Computed values

When the (101) Ba2Ti5O9 surface [P4/mmm, tetragonal] is calculated with r²SCAN, the surface energy γ is 1.24 J m⁻².
When the (21-30) surface of MgTa2N3 [P63/mcm] is calculated with r²SCAN, the surface energy γ is 2.54 J m⁻².
When the (11-20) Sc6FeAs2 surface [P-62m, hexagonal] (spin polarization neglected) is calculated with GGA-PBEsol, the surface energy γ is 1.21 J m⁻².
We ran r2SCAN+U+rVV10 on the (111) Ba2Ag2O5 surface [Pna21, orthorhombic] (remark: perhaps lowered by a distortion) and found that its surface energy γ is 0.89 J m⁻².
We ran r²SCAN on the (110) half-Heusler ZrRhBi surface and found that its surface energy γ is 1.47 J m⁻².
When the (023) surface of Ti4AlN2 [Cmcm] is calculated with r²SCAN, the surface energy γ is 2.06 J m⁻².
When the (210) surface of Pb3GeTe4 [Pm-3m] is calculated with r2SCAN+rVV10 (remark: perhaps lowered by a distortion), the surface energy γ is 0.35 J m⁻².
When the (11-1) Cs2SiS3 surface [C2/m, monoclinic] is calculated with r²SCAN, the surface energy γ is 0.15 J m⁻².
When the (101) ThHg2Sn surface [I4/mmm, tetragonal] is calculated with r²SCAN, the surface energy γ is 0.71 J m⁻².
When the (01-12) Sr2SF2 surface [P-3m1, trigonal] is calculated with r²SCAN, the surface energy γ is 0.54 J m⁻².
We ran r2SCAN+rVV10 on the (110) surface of Pb3SnTe4 [P4/mmm] and found that its surface energy γ is 0.31 J m⁻².
We ran r2SCAN+U+rVV10 on the (001) Ba2Cu2O5 surface [Pna21, orthorhombic] and found that its surface energy γ is 0.62 J m⁻².
When the (0001) Gd3InO6 surface [R-3, rhombohedral] is calculated with r²SCAN, the surface energy γ is 1.33 J m⁻².
We ran r²SCAN on the (110) La3CoCu surface [P-1, triclinic] (spin polarization neglected) and found that its surface energy γ is 0.76 J m⁻².
When the (0001) rhombohedral Bi2Te3 surface is calculated with r2SCAN+rVV10, the surface energy γ is 0.15 J m⁻².
When the (0001) Ca2H3Br surface [P-3m1, trigonal] is calculated with r²SCAN (remark: may be polar), the surface energy γ is 1.24 J m⁻².